DFT results

a mean-field microkinetic model on r2SCAN+rVV10//rev-vdW-DF2 (worse than guessing on published processes) run on Ir(Me-amd)(CO)2/purge/Si3H8/purge thermal ALD process for IrSi on IrSi(011) (Si termination, axes b < a < c), doses: 10 Pa for 2 s then 100 Pa for 10 s, with 5 s purges, Me-amd: N,N'-dimethylacetamidinate (remark: this model missed its lab check; growth from the precursor alone may be false; the precursor already loosens a ligand as it lands; the model has no sink for the precursor's carbon, so any that stays limits growth; no growth of IrSi, with solid SiC favoured; that may be false, as this functional puts deposition too far uphill; not yet steady) finished: net growth per cycle (GPC) of Ir at 200 °C = 0.00 atoms/nm², net growth per cycle (GPC) of Si at 200 °C = 0.00 atoms/nm²
r2SCAN meta-GGA run on barium-doped tetragonal Hf0.5Zr0.5O2 (space group P42/nmc) with Ba on 3.12% of its cation sites and compensating vacancies on 1.56% of its O sites, clamped to the polar phase's (111) plane at -1% biaxial strain, in its own lowest orientation, one quasi-random Zr16Hf15BaO63 cell (remark: not checked against measurements; the tetragonal cell is distorted, and is tetragonal only on average) finished: calculated VBM–CBM gap (counting any defect levels) = 4.37 eV
r2SCAN meta-GGA run on amorphous In-Ga-Zn oxide (In:Ga:Zn = 1:1:2), O atom (bonded to 1 In, 1 Ga and 2 Zn at 1.87 to 2.17 Å), defect-free, quenched sample 4 (remark: such values missed their lab check; a learned potential made the glass) finished: ¹⁷O quadrupolar coupling constant C_Q = 2.38 MHz, asymmetry parameter of the nuclear quadrupole interaction = 0.41
r2SCAN-D4//ωB97X-D3(BJ) run on gas-phase ion-pair formation e⁻ + WOCl4(OMe2) → WCl4(OMe2)⁺ + O⁻ + e⁻ (remark: not checked against measurements) finished: Eth (thermochemical, 0 K) = 12.02 eV